According to r²SCAN, the (01-18) surface plane of Zr₃TaC₂N₂ (space group R-3m, No. 166) has a DFT-r2SCAN adsorption energy of atomic hydrogen of -0.22 eV, a DFT-r2SCAN adsorption energy of atomic nitrogen of -0.35 eV and an E_ads(H) − E_ads(N) (r2SCAN) of 0.13 eV.
According to r²SCAN, the (112) surface plane of Ni₆CuAl (space group P4/mmm, No. 123) has a DFT-r2SCAN adsorption energy of atomic hydrogen of -0.76 eV.
At the r²SCAN level, the (100) surface plane of HfSnSe (space group P4/nmm, No. 129) (slab: large) shows a DFT-r2SCAN adsorption energy of atomic hydrogen of -0.48 eV.